- substitutional Sn replacing one Ti atom at a depth of 2.2 Å beneath the TiN(100) surface: rev-vdW-DF2 height h of Sn above the top atoms of the bare surface -2.13 Å, distance of Sn from the ideal lattice position 0.07 Å, Sn–N nearest-neighbour distance 2.14 Å, Sn–Ti nearest-neighbour distance 2.97 Å, QTAIM charge of Sn 1.96 e, maximum host-atom displacement 0.09 Å
- Sn substituting for one Ru atom at a depth of 2.3 Å in Ru(10-11): rev-vdW-DF2 height h of Sn above the top atoms of the bare surface -2.27 Å, distance of Sn from the ideal lattice position 0.00 Å, Sn–Ru nearest-neighbour distance 2.71 Å, QTAIM charge of Sn 0.69 e, maximum host-atom displacement 0.17 Å